Calculated properties

Calculations on K$_2$Li$_2$ZrSe$_4$ (C2/m) with r2SCAN meta-GGA yield a magnitude of the Li quadrupole coupling constant of 0.028 MHz, a highest-frequency Li NQR line of 0.016 MHz, a V$_{zz}$(Zr) of -3.93 ×10²¹ V/m², an asymmetry parameter of the electric field gradient at Zr of 0.41, a magnitude of the Zr quadrupole coupling constant of 16.7 MHz and a highest-frequency Zr NQR line of 4.86 MHz. Calculations on NaCuAsO$_4$ (P2$_1$/c) with r2SCAN meta-GGA yield a hole effective mass m$_h$* at 6° from [100] of 16 mₑ. With r2SCAN meta-GGA, we obtain for Y$_2$RhIrZn (Imm2) a Fermi-level density of states g(E$_F$) in the presence of SOC of 0.48 per eV per atom and a cohesion energy calculated with SO coupling of 5.08 eV atom⁻¹. With r2SCAN+rVV10 shifted to the HSE06 gap, we obtain for C$_{18}$H$_{38}$FeN$_{14}$Ni (P$\bar{1}$) a photon energy hν at the 1 per micron onset of direct absorption of 6.60 eV, a calculated offset of the absorption onset above the band gap of 1.36 eV, a photon energy hν at the 10 per micron onset of direct absorption of 6.92 eV, a linear absorption coefficient (direct transitions, 589 nm) of 0.00 per μm and an ideal PCE at 0.5 μm absorber thickness (direct transitions only) of 0.0 %. With r2SCAN meta-GGA, we obtain for Hf$_2$Ni$_3$Zn$_2$ (R$\bar{3}$m) a wavelength at the reflectance minimum of 390 nm and a minimum reflectance of the dip of 41 %. With r2SCAN meta-GGA, we obtain for Mn$_3$V$_3$Se$_8$ (R$\bar{3}$m) a saturation magnetization of 0.76 T and a P(E$_F$) of 100 %. Calculations on Ac2CrTeO8 (P-1) with r2SCAN meta-GGA yield a separation of the two highest valence bands in the VBM spin channel of 0.95 eV. With r2SCAN meta-GGA, we obtain for Ca$_2$YAg$_2$Al$_7$ (R$\bar{3}$m) a V$_{zz}$(Ca) of -0.41 ×10²¹ V/m², an asymmetry parameter of the electric field gradient at Ca of 0.00, a magnitude of the Ca quadrupole coupling constant of 0.403 MHz, a highest-frequency Ca NQR line of 0.086 MHz, a V$_{zz}$(Y) of 3.65 ×10²¹ V/m² and an asymmetry parameter of the electric field gradient at Y of 0.00. With HSE06 hybrid DFT, we obtain for Mg$_2$TaNbN$_4$ (P2/m) a calculated band gap with SOC of 0.00 eV. Calculations on SrPd$_4$Si$_4$ (P4$_2$/nmc) with r2SCAN meta-GGA yield a Pd 4d orbital occupancy per atom of 9.3, an occupied Pd 4d band centre relative to E$_F$ of -4.17 eV, a Si 3p orbital occupancy per atom of 3.0 and an occupied Si 3p band centre relative to E$_F$ of -4.04 eV. Calculations on Li$_5$Nb$_6$O$_{18}$ (P1) with r2SCAN meta-GGA yield a formation energy of -2.7 eV atom⁻¹. With r2SCAN meta-GGA, we obtain for Zr$_4$AlC$_2$Sb (P$\bar{6}$m2) a formation energy of -0.8 eV atom⁻¹. Calculations on KTl$_2$YBr$_6$ (R3) with r2SCAN shifted to the HSE06 gap + spin-orbit coupling yield an index of refraction at 589 nm for light polarized perpendicular to the c-axis of 1.98 and a n (E ∥ c, λ = 589 nm) of 1.93. With r2SCAN+U, we obtain for KNpO$_2$(NO$_3$)$_3$ (C2/c) an average net Bader charge per K atom of 0.92 e, an average net Bader charge per Np atom of 2.90 e, an average net Bader charge per N atom of 0.89 e and an average net Bader charge per O atom of -0.59 e. With r2SCAN meta-GGA, we obtain for V$_6$Mn$_5$Ru (Immm) a Ru magnetic moment of 0.75 Bohr magnetons. With r2SCAN+U, we obtain for Na4AlCr3O8 (R-3m) a total magnetic moment per atom of 0.0 μB per atom.